formula	system	theory	remark	result
bare Cu(111) surface	reaction AlEt3 → AlEt2* + Et* (AlEt3 = triethylaluminium), 0.88 nm² cell	r2SCAN+rVV10	this method missed its lab check on barriers; crowded by its periodic images	surface reaction barrier starting from the adsorbed state 0.14 eV; apparent barrier (transition state vs. separated reactants) -1.30 eV
interstitial H near the interface of nitrided SiO2 on 4H-SiC(11-20)	5.5 Å into the amorphous SiO2 from interface 1, bonded to 1 O at charge +1, bonded to 1 Si at charge -1	TASK	one site in one model; shallow levels aren't counted; its depth differs with its charge	trap charge state in equilibrium with E_F at E_v of 4H-SiC 1 e; stable defect charge in the n-type limit (E_F = E_CBM) of 4H-SiC -1 e
the aqueous cleavage of the Si-H bond of Si(OSiH3)3-H (a cluster model of silicon's native oxide) by water (helped by F⁻)	3 further explicit waters, etchant at 1 mol/L, associative path	ωB97M-V/C-PCM//B3LYP-D4	this method missed its lab check; the change with temperature is unreliable	log₁₀(k_TST/s⁻¹) per bond (80 °C, [etchant] = 1 M) -2.1
O vacancy near the o-Hf0.5Zr0.5O2(100)/a-SiO2 interface	5.0 Å into the amorphous SiO2 from interface 1, total charge 0, reaction: Si-Si + a free H atom → Si• + H-Si, or a bridge of H	HISS	one path at one site in one model; may include a change elsewhere in the stack; not checked against measurements	energy barrier from the initial state to the transition state 0.05 eV; E_TS − E_FS 1.41 eV; reaction energy -1.36 eV